Q: What does r²SCAN+D3(BJ) give for B substituting for Te (site 3 of 3) in alpha-As2Te3 (space group C2/m) (1 in 18)?
A: The lattice parameter along the a axis is 14.64 Å, the cell length b is 3.934 Å, the c-axis lattice parameter is 10.02 Å, the average nearest-neighbor distance at the 3-coordinate dopant site is 2.065 Å and the change in average atomic volume is -1.498 %.

Task: estimate the PET-OMat-S (machine-learned potential) result for a neutral Al-on-Au antisite (13-fold site) in SrMg2Au4Al (space group R-3m) (32-atom cell, from the pure elements).
Answer: defect formation energy 0.9 eV